DFT results

transition-state theory on rev-vdW-DF2//r2SCAN+rVV10 predicts that the reaction N-[C3H7Cl2Si]* + HfCp(NMe2)3 → N-Hf(C5H5)(NMe2)2* + [C3H7Cl2Si]NMe2 (HfCp(NMe2)3 = (cyclopentadienyl)tris(dimethylamido)hafnium) at a full inhibitor layer of trichloro(propyl)silane (bound by Si(nPr)Cl3 + H* → SiC3H7Cl2* + HCl; 2.6 per nm²) on amorphous Si3N4 with surface densities of 4.3 NH2 and 4.3 NH per nm² (1.16 nm² supercell, gas pressure 10 Pa) (remark: not checked against measurements; from a constrained structure, not a true saddle; its edge-sharing tetrahedra may be unusually reactive; one patch of a glass that a learned potential made; the slab has a lower form; with estimated vibrations) has a base-10 logarithm of the unimolecular rate constant from the adsorbed state in s⁻¹ at 250 °C of -57.9.
transition-state theory on optB88-vdW//r2SCAN+rVV10 gives the reaction HCOOH → O2CH* + H* (by O-H scission) on a-Al2O3 with an OH site density of 7.2 sites/nm² (1.11 nm² supercell, gas pressure 10 Pa) (remark: r2SCAN+rVV10 missed its lab check on sticking probabilities; includes a surface proton's move; one patch of a glass that a learned potential made; the slab has a lower form; with estimated vibrations) a base-10 logarithm of the unimolecular rate constant from the adsorbed state in s⁻¹ at 250 °C of 10.7.